Within PET-OMAD-S (machine-learned potential), a HfTaC$_{2}$(11$\bar{2}$0) slab (No. 166) (8.0 Å film) is found to have a surface formation energy of 3.68 J m-2.

Measurements on FeS (phase not stated) find a formation enthalpy of -23.1 kcal/mol (291 K). FeS (No. 129) was studied in r²SCAN+rVV10, where its heat of formation equals -0.37 eV/atom.

Within HSE, neutral S on the Pt site in a sheet of PtS$_{2}$ (36-atom cell) is found to have a conduction band minimum below the vacuum level of 4.51 eV.

Within HSE, a B3 AlP(110) slab (5.8 Å film) is found to have a conduction band minimum below the vacuum level of 5.02 eV.

Within DFT-LDA, a two-dimensional crystal of SnGeBi$_{4}$Te$_{8}$ (No. 8) (1 layer) (remark: doubtful) is found to have a conduction band minimum below the vacuum level of 5.13 eV.

Y$_{3}$ScB$_{8}$ (No. 191) was studied in r²SCAN, where its heat of formation equals -0.69 eV/atom.

Within GGA-PBEsol, PdCo$_{3}$ (No. 187) is found to have a N(E) within ~0.4 eV of E$_{F}$ of 0.979 states/eV per atom, a spin polarisation of the electronic states near the Fermi level of -60.01 % and a maximum atom-resolved spin moment of 1.787 Bohr magnetons.

Within SCAN, a Pd substitutional on Cu in AgCuAl$_{6}$ (No. 47) (1 in 4) (remark: doubtful: it includes the strain energy of another functional's geometry) is found to have an energy of substitution of -1.44 eV.

In experiments on Fe (δ, Im-3m), the mean surface energy is 1.91 J/m² (at melting point, in argon, zero creep). a bcc Fe(001) slab (No. 229) (15.6 Å film) was studied in r²SCAN+rVV10 (remark: doubtful: it includes the strain energy of another functional's geometry), where its surface formation energy equals 2.60 J m-2.

Within PW91, Zn substituting for Al in Li2AgAl (F-43m) (1 in 8) is found to have a N(E) within ~0.4 eV of E$_{F}$ of 0.337 states/eV per atom.

Within rSCAN, the (010) surface of W2GeSi3 (Amm2) (6.9 Å film) (remark: doubtful: it includes the strain energy of another functional's geometry) is found to have a surface formation energy of 2.19 J m-2.

Within r²SCAN, a neutral missing Cd atom (next to 4 S) in ordered CdS$_{0.5}$Se$_{0.5}$ (No. 156) (32-atom cell) (remark: doubtful: the moment doesn't fit the electron count, so bands are partly filled on this k-mesh) is found to have a total spin moment per cell of 1.559 Bohr magnetons and a maximum atom-resolved spin moment of 0.208 Bohr magnetons.